Computed values

- Sr₂AlSbO₅ (P1̄, no. 2): r2SCAN meta-GGA magnetic moment 0.00 μB/atom
- CuMg₂InSe₄ (copper magnesium indium selenide) (I4̄, no. 82): r2SCAN+rVV10 formation energy -0.97 eV/atom
- Ba3WInP4 (P-1): r2SCAN meta-GGA density 5.31 g/cm³, energy above competing phases 110 meV/atom, cohesive energy 4.22 eV/atom, states at Fermi level 0.51 per eV per atom
- Sn2GeO4 (P21/c): r2SCAN+rVV10 formation energy -1.62 eV/atom
- Zn₃In₂N₄ (zinc indium nitride) (P3m1, no. 156): r2SCAN meta-GGA magnetic moment 0.00 μB/atom
- ordered Hg₀.₅Zn₀.₅F₂ (C2/c, no. 15): HSE06 hybrid DFT calculated least direct gap 4.04 eV, calculated band gap with spin-orbit coupling 3.76 eV
- MgHgZn₂Te₄ (magnesium mercury zinc telluride) (I4̄, no. 82), (001) face: r2SCAN+rVV10 surface energy 0.54 J/m2
- TcAg2Zn (P-3m1): r2SCAN meta-GGA density 10.09 g/cm³, energy above competing phases 73 meV/atom, cohesive energy 3.35 eV/atom, states at Fermi level 0.39 per eV per atom